Simulation summary

SiH2(OH)-SiH3 + CH3CO3H reaction (aqueous Si-Si oxidation, cluster model of Si), extra explicit H2O: 3, etchant: 1 mol/L, reaction type: multistep oxidation; PBE0-D3(BJ)/SMD//B3LYP-D4 (remark: this method missed its lab check; the change with temperature is unreliable); log10 of the Eyring rate per bond in s⁻¹ (80 °C, 1 mol/L of etchant) 0.3
two-atom system of uncharged Ar and Zr in free space, most stable electronic state found within the spin-unrestricted approach; scalar-relativistic ωB97M-V (remark: unlike r2SCAN's); net number of unpaired spins (1 Å apart) 0.00; net number of unpaired spins (1.2 Å apart) 2; net number of unpaired spins (1.3 Å apart) 2; net number of unpaired spins (1.4 Å apart) 2; net number of unpaired spins (1.5 Å apart) 2; net number of unpaired spins (2.2 Å apart) 2
cubic diindium trioxide, relaxation time approximation (RTA), T = 300 K; HSE06 (partly with r²SCAN force constants) + Boltzmann transport (3- and 4-phonon and isotope scattering); phonon mean free path (below which 10% of the heat is carried) 7.2 nm; phonon mean free path (below which 50% of the heat is carried) 120 nm; phonon mean free path (below which 90% of the heat is carried) 560 nm
non-crystalline In–Ga–Zn oxide with [In]:[Ga]:[Zn] = 5:1:6, O atom (bonded to 1 In and 2 Zn; 3.16 Å from the defect) at an O vacancy holding one H (charge -1; as H on metal; the missing O was bonded to 1 In, 1 Ga and 1 Zn; nearest metals Ga at 1.6 Å, In at 2.2 Å, Zn at 2.9 Å, In at 3.3 Å and In at 3.5 Å); r2SCAN (remark: such values missed their lab check; a learned potential made the glass; it may ionize in a larger cell; metals trap two of the electrons, and in HSE06 such forms are almost never as stable as charge +1); quadrupole coupling C_Q of ¹⁷O 4.73 MHz; field-gradient asymmetry η 0.43
Mo [Im-3m], Mn on Mo's site; PBEsol (remark: this method missed its lab check); isotropic principal value of the elastic dipole (positive if it expands the crystal) -5.9 eV
Si–O bond scission in Si(CH3)2(OH)–OH (low-k SiCOH cluster model) by HF together with H3O⁺ in water, 1 M pre-complexed etchant, +3 explicit H2O, direct reaction, no adduct formed; ωB97M-V/C-PCM//B3LYP-D4 (remark: this method missed its lab check); Gibbs energy barrier at 25 °C (largest rise from the reactants or any minimum reached first) 53.0 kJ/mol; log10 of the Eyring rate per bond in s⁻¹ (25 °C, 1 mol/L of preassociated etchant) 3.5
zinc-blende gallium monoarsenide [F-43m, no. 216], As-site F, 1E20 defects/cm3 of charge +2, F relaxes away from the ideal site, phonon scattering by carriers not included; PBEsol (partly with r²SCAN force constants) + T-matrix and Boltzmann transport (remark: the same calculation in r2SCAN missed its lab check on dopants that give free carriers; the defect's scattering is probably a little low); lattice thermal conductivity at 300 K (with only the defect's force-constant change) 14.8 W/(m K)
TlMgLi2 [Fm-3m, no. 225], relaxed using the r2SCAN functional; LAK; mean Fermi velocity 11.2 ×10⁵ m/s
AlMe2Cl adsorbed on chlorinated monoclinic HfO2(-111), with 2.3 terminal Cl and 6.9 bridging Cl per nm², adsorbed as the whole molecule, 0.76 per square nanometre; r²SCAN+rVV10 (remark: not checked against measurements; counts from the monomer, though the vapour can be largely dimers); adsorption energy (negative if bound) -0.79 eV
zinc-blende indium monophosphide, P-site F; r²SCAN+rVV10 with HSE06 band edges (remark: a lower state may be missing); transition level above valence band (+2/0) 0.57 eV; transition level below conduction band (+2/0) 0.84 eV
orthorhombic Sb2Se3 [Pnma], Si on Sb's site, on the 4c site with 5 Se neighbours at a mean 2.84 Å; DD-RSH-CAM (remark: this method missed its lab check); lowest stable charge -1 e
Cu native-oxide surrogate, Cu2O(100) with 5.6 bridging OH per square nanometer, reaction O-H* + Ru(tmm)(CO)3 → O-Ru(CO)3(tmm·H)* (Ru(tmm)(CO)3 = tricarbonyl(trimethylenemethane)ruthenium) at a full inhibitor layer of butylphosphonic acid (bound by BuPO3H2 + OH* → PC4H10O3* + H2O; 5.6 per nm²), less one molecule per cell,, slab cell with a surface area of 1.43 nm²; HSE06-D3(BJ)//r²SCAN+rVV10 (remark: not checked against measurements; from a constrained structure, not a true saddle; the reference layer relaxed to a lower form); transition-state energy (relative to the separated reactants) 4.98 eV; activation barrier (from the adsorbed state) 5.58 eV; shift of the transition-state energy by the inhibitor (inhibited less uninhibited surface, each at its best site) 4.66 eV